Simulation summary

harmonic transition-state theory on RPBE//rev-vdW-DF2 predicts that the reaction Ir(MeCp)(chd)* + O* → Ir(chd)* + cyclo[C(CH3)(O)CHCHCHCH]* on Ir(211) (chd: 1,3-cyclohexadiene) (remark: an adsorbate's ring lies on the surface, and has nearly left its metal; the saddle is only one stage's, and another may be higher; a much lower path may exist; DFT didn't follow the whole path) has a base-10 logarithm of the per-site forward rate constant in s⁻¹ at 200 °C and unit coverages of -22.3, a base-10 logarithm of the per-site forward rate constant in s⁻¹ at 300 °C and unit coverages of -16.0 and a base-10 logarithm of the per-site forward rate constant in s⁻¹ at 400 °C and unit coverages of -11.6.

harmonic transition-state theory on optB88-vdW//rev-vdW-DF2 predicts that the reaction Rh(cod)(Cp)* + O* → Rh(cyclo[CCH2CH2CHCHCH2CH2CH])(Cp)* + OH* on Rh(100) (cod: 1,5-cyclooctadiene) (remark: the same calculation in rev-vdW-DF2 missed its lab check on barriers) has a base-10 logarithm of the per-site forward rate constant in s⁻¹ at 200 °C and unit coverages of -0.8, a base-10 logarithm of the per-site forward rate constant in s⁻¹ at 300 °C and unit coverages of 1.5 and a base-10 logarithm of the per-site forward rate constant in s⁻¹ at 400 °C and unit coverages of 3.2.

harmonic transition-state theory on rev-vdW-DF2 predicts that the reaction Al(dmap)(CH3)* → Al(CH3)* + dmap* on Al/Cu-terminated θ-CuAl2(101) (dmap: 1-dimethylamino-2-propoxide) (remark: this method missed its lab check on barriers) has a log10(k_f/s⁻¹) at 200 °C of -0.8, a log10(k_f/s⁻¹) at 300 °C of 1.7, a log10(k_f/s⁻¹) at 400 °C of 3.5 and a log10(k_rev/s⁻¹) at 300 °C, per site at unit coverages of 4.8.

harmonic transition-state theory on optB88-vdW//rev-vdW-DF2 predicts that the reaction Hf(cyclo[CCHCHCHCH])Cp(NH)Cl* → HfCp(NH)Cl* + cyclo[CCHCHCHCH]* on Hf/N-terminated HfN(100) (remark: the same calculation in rev-vdW-DF2 missed its lab check on barriers; DFT didn't follow the whole path) has a log10(k_f/s⁻¹) at 200 °C of 2.3, a log10(k_f/s⁻¹) at 300 °C of 4.0, a log10(k_f/s⁻¹) at 400 °C of 5.2 and a log10(k_rev/s⁻¹) at 300 °C, per site at unit coverages of 6.3.

harmonic transition-state theory on rev-vdW-DF2 gives the surface reaction CH3OH_ads → CH3O_ads + H_ads on Mo(110) with 2.9 × 10¹⁴ cm⁻² of preadsorbed (CH3)3CN (1.75 nm² surface supercell) (remark: this method missed its lab check on clean surfaces' barriers) a log10(k_f/s⁻¹) at 200 °C of 12.0, a log10(k_f/s⁻¹) at 300 °C of 12.2, a log10(k_f/s⁻¹) at 400 °C of 12.3 and a log10(k_rev/s⁻¹) at 300 °C, per site at unit coverages of -2.8.

harmonic transition-state theory on r2SCAN+rVV10//rev-vdW-DF2 predicts that the reaction Al(N(CH3)2)3Cl* → Al(N(CH3)2)3* + Cl* on Al-terminated D023-ZrAl3(110) (remark: the same calculation in rev-vdW-DF2 missed its lab check on barriers) has a log10(k_f/s⁻¹) at 200 °C of 6.3, a log10(k_f/s⁻¹) at 300 °C of 7.7, a log10(k_f/s⁻¹) at 400 °C of 8.7 and a log10(k_rev/s⁻¹) at 300 °C, per site at unit coverages of 2.7.

harmonic transition-state theory on optB88-vdW//rev-vdW-DF2 predicts that H2(ads) → 2 H(ads) on the Ru(0001) surface with a preadsorbed Me-amd coverage of 3.1 nm⁻² (1.59 nm² cell, Me-amd: N,N'-dimethylacetamidinate) (remark: the same calculation in rev-vdW-DF2 missed its lab check on clean surfaces' barriers; an adsorbed state may be short-lived; no saddle was found on the path) has a log10(k_f/s⁻¹) at 200 °C of 13.0, a log10(k_f/s⁻¹) at 300 °C of 13.1 and a log10(k_f/s⁻¹) at 400 °C of 13.1.

harmonic transition-state theory on r2SCAN+rVV10//rev-vdW-DF2 predicts that the reaction WH2Cp2* → WHCp2* + H* on W(110) (remark: the same calculation in rev-vdW-DF2 missed its lab check on barriers; an adsorbate's ring lies on the surface, and has nearly left its metal; it probably has a faster way to split) has a log10(k_f/s⁻¹) at 200 °C of 12.0, a log10(k_f/s⁻¹) at 300 °C of 12.3, a log10(k_f/s⁻¹) at 400 °C of 12.5 and a log10(k_rev/s⁻¹) at 300 °C, per site at unit coverages of 9.0.

harmonic transition-state theory on r2SCAN+rVV10//rev-vdW-DF2 gives the surface step Ni(CO)(ads) → Ni(ads) + CO(ads) on NiAl(100) with Al termination (remark: the same calculation in rev-vdW-DF2 missed its lab check on barriers; the barrier may be too low, as DFT didn't follow the whole path) a log10(k_f/s⁻¹) at 200 °C of -0.7, a log10(k_f/s⁻¹) at 300 °C of 1.7, a log10(k_f/s⁻¹) at 400 °C of 3.3 and a log10(k_rev/s⁻¹) at 300 °C, per site at unit coverages of 4.9.

harmonic transition-state theory on RPBE//rev-vdW-DF2 gives the reaction Ni(acac)2* → Ni(acac)* + acac* on Ni/Si-terminated NiSi(111) precovered with 3.9 CH3 per nm² (1.54 nm² cell, acac: acetylacetonate) (remark: the path may rise further; a lower path may have been missed; only an estimate, as no saddle converged; may be too fast, as any rise to the separated fragments isn't counted; DFT didn't follow the whole path; the reactant is unbound in this method, so this means little) a log10(k_f/s⁻¹) at 200 °C of 9.7, a log10(k_f/s⁻¹) at 300 °C of 10.4 and a log10(k_f/s⁻¹) at 400 °C of 10.8.

harmonic transition-state theory on optB88-vdW//rev-vdW-DF2 predicts that the surface reaction SiClI_ads → SiCl_ads + I_ads on Ti5Si3(0001), Si/Ti termination (remark: the same calculation in rev-vdW-DF2 missed its lab check on barriers; the program warned about an electronic state; further bonds break past the saddle) has a log10(k_f/s⁻¹) at 200 °C of 2.6, a log10(k_f/s⁻¹) at 300 °C of 4.4, a log10(k_f/s⁻¹) at 400 °C of 5.6 and a log10(k_rev/s⁻¹) at 300 °C, per site at unit coverages of -3.3.

harmonic transition-state theory on RPBE//rev-vdW-DF2 gives the reaction Ru(dmbd)(CO)3* → Ru(CH3C(CH2)C(CH2)CH2)(CO)3* + H* on Al-terminated RuAl(100) precovered with 16.1 H per nm² (1.61 nm² cell, dmbd: 2,3-dimethylbutadiene) (remark: may be too fast, as any rise to the separated fragments isn't counted) a log10(k_f/s⁻¹) at 200 °C of 4.5, a log10(k_f/s⁻¹) at 300 °C of 5.9, a log10(k_f/s⁻¹) at 400 °C of 6.9 and a decadic logarithm of the reactive sticking coefficient at 300 °C in the absence of blocking by the layer of -12.7.